Calculated properties

## Ag1 Au2 In2 (Pmmn)
r2SCAN results
DOS at the Fermi level (SOC included): 0.31 per eV per atom

## Hf1 Ru2 V1 (Fm-3m)
r2SCAN results
optical dielectric constant (real part, 633 nm): 14
imaginary relative permittivity (2nk) at 633 nm: 37

## Pd1 Rh4 Ti5 (Pmmm)
r2SCAN results
avg. Bader charge (Ti): 1.40 e
avg. Bader charge (Rh): -1.44 e
avg. Bader charge (Pd): -1.23 e

## La2RhAl7 (P-4m2)
r2SCAN results
reflection dip wavelength λ_dip: 410 nm
dip reflectivity R_dip: 51 %